Simulation summary

* In2AlP2As [P3m1], under an applied pressure of 2 GPa: GW (G₀W₀@PBE) theoretical band gap 1.58 eV
* CaNi8Si3 [C2/c]: DFT-PBE net spin moment 0.00 Bohr magnetons per atom
* NbOCl3 (niobium oxytrichloride) [P42/mnm], (001) biaxial strain, ε_∥ = -3.6%, ε_⊥ = 0: PBE0 theoretical direct gap E_g,dir 4.459 eV
* HgSnS2 [P-6m2]: rev-vdW-DF2 ΔE_f -0.15 eV per atom
* InCu3O2 [R-3m], (0001) biaxial strain, ε_∥ = +3.6%, ε_⊥ = 0: DFT-PBEsol strain energy E_s 13.08 meV atom⁻¹, ⟨σ_∥⟩ (tension positive) 3.606 GPa
* BaCoF4 [Cmc21]: DFT (r2SCAN) net spin moment 0.50 Bohr magnetons per atom
* IrNiSi4 [P4/mmm]: DFT (r2SCAN) (remark: without LO-TO splitting) highest phonon wavenumber at q = 0 (without LO–TO splitting) 428 cm^-1
* La2PdNiGa4 [Amm2]: PET-OMat-S (machine-learned potential) cell volume per atom 20.9 Å³ per atom